Calculated properties

Within rev-vdW-DF2, SiH3N(C(CH3)(NCH3))(CH3) adsorbed on Co/Si-terminated CoSi2(110) (remark: some starts fell apart, so it may be short-lived) is found to have a shortest bond from adsorbate N to surface Si of 1.94 Å, a shortest bond from adsorbate N to surface Co of 2.23 Å, a longest C-N bond length within the adsorbate of 1.49 Å, a C-C bond length within the adsorbate of 1.49 Å, a N-Si bond length within the adsorbate of 1.85 Å and a longest Si-H bond length within the adsorbate of 1.51 Å.
Within rev-vdW-DF2, NH2 adsorbed on (112)-oriented, Si-terminated tetragonal WSi2 after prior adsorption of 7.2 N atoms/nm² (1.24 nm² cell) (remark: the surface itself rearranges) is found to have a shortest bond from adsorbate N to surface Si of 1.70 Å and a N-H bond length within the adsorbate of 1.02 Å.
Within rev-vdW-DF2, SiF3N(CH3)2 on the Ni/Si-terminated NiSi(010) surface (b < a < c setting) is found to have a shortest bond from adsorbate N to surface Si of 2.17 Å, a C-N bond length within the adsorbate of 1.50 Å, a N-Si bond length within the adsorbate of 1.78 Å and a longest Si-F bond length within the adsorbate of 1.59 Å.
SiH3N(CH3)2 adsorbed on Co/Si-terminated CoSi(100) precovered with 1.9 (EtCp) per nm² (1.56 nm² cell) was studied in rev-vdW-DF2 (remark: an adsorbed state may be short-lived; it may split as it lands), where its shortest bond from adsorbate N to surface Si equals 1.99 Å, its shortest bond from adsorbate Si to surface Co equals 2.23 Å, its shortest bond from adsorbate Si to surface Si equals 2.74 Å, its shortest bond from adsorbate H to surface Co equals 1.51 Å, its longest C-N bond length within the adsorbate equals 1.48 Å and its N-Si bond length within the adsorbate equals 1.87 Å.